Calculated properties

According to rev-vdW-DF2, CH$_2$C(O)NC on the (10$\bar{1}$5) surface of ruthenium has a nearest surface Ru distance from adsorbate C of 2.00 Å, a nearest surface Ru distance from adsorbate N of 2.36 Å, a nearest surface Ru distance from adsorbate O of 1.99 Å, a longest intra-adsorbate C-N bond length of 1.39 Å, a carbon–carbon bond length in the adsorbate of 1.44 Å and a C–H bond distance in the adsorbate of 1.09 Å.